Calculated properties

We ran r2SCAN meta-GGA on Mn5FeCo4 (P4/mmm) (remark: doubtful) and found that its bulk modulus is 171 GPa.